DFT results

Calculations on ordered Ga0.5Al0.5As0.5Sb0.5 (space group R3m) with PW91 (remark: doubtful: the gap is so narrow that the bands may be inverted) yield a directional harmonic mean hole mass ⟨1/m_h*⟩⁻¹ of 0.084 m_e.
Calculations on monoclinic sodium carbonate (+1.5% biaxial strain in the (001) plane, other dimensions held) with PBEsol+D3(BJ) (remark: doubtful) yield a directional harmonic mean hole mass ⟨1/m_h*⟩⁻¹ of 3.014 m_e.
Calculations on ordered Cd0.25Zn0.75S0.75Se0.25 (space group P3m1) with GLLB-SC yield a directional harmonic mean hole mass ⟨1/m_h*⟩⁻¹ of 0.417 m_e.
With r²SCAN, we obtain for Hf2Si2SO7 (space group Cm) a directional harmonic mean hole mass ⟨1/m_h*⟩⁻¹ of 1.522 m_e.
With GGA-PBEsol, we obtain for CdAl2Se2Te2 (space group C2) (+1.5% biaxial strain in the (001) plane) a directional harmonic mean hole mass ⟨1/m_h*⟩⁻¹ of 0.325 m_e, a strain energy of 2.611 meV/atom and a mean in-plane stress σ_∥ (positive = tensile) of 1.016 GPa.
Calculations on a 2D sheet of molybdenum disulfide (+3% uniaxial strain along a shortest lattice vector, other dimensions held) with GGA-PBE yield a directional harmonic mean hole mass ⟨1/m_h*⟩⁻¹ of 2.250 m_e, a strain energy of 9.500 meV/atom and a 2D uniaxial stress σ (positive in tension) of 3.510 N/m.
Calculations on cubic zirconium oxysulfide (+2.25% biaxial strain in the (001) plane, other dimensions held) with PW91 yield a directional harmonic mean hole mass ⟨1/m_h*⟩⁻¹ of 0.662 m_e.
With r²SCAN, we obtain for ordered Sn2.25Ge0.75O4 (space group C222) (on the lattice of Sn9Pb3O16) (remark: doubtful) a directional harmonic mean hole mass ⟨1/m_h*⟩⁻¹ of 1.654 m_e.
Calculations on KLaTi2O6 (space group Amm2) (+1% uniaxial strain along [100]) with GGA-PBEsol (remark: doubtful) yield a directional harmonic mean hole mass ⟨1/m_h*⟩⁻¹ of 1.176 m_e.
With GGA-PBE, we obtain for Pb2BiTaO6 (space group Amm2) (+1.6% biaxial strain in the (001) plane) a directional harmonic mean hole mass ⟨1/m_h*⟩⁻¹ of 0.634 m_e, a strain energy of 3.035 meV/atom and a mean in-plane stress σ_∥ (positive = tensile) of 1.693 GPa.
With r²SCAN, we obtain for magnesium antimonate (space group Cmmm) (remark: doubtful) a directional harmonic mean hole mass ⟨1/m_h*⟩⁻¹ of 2.941 m_e.
With GGA-PBE, we obtain for β-magnesium arsenide (-1% biaxial strain in the (10-10) plane) a directional harmonic mean hole mass ⟨1/m_h*⟩⁻¹ of 0.176 m_e.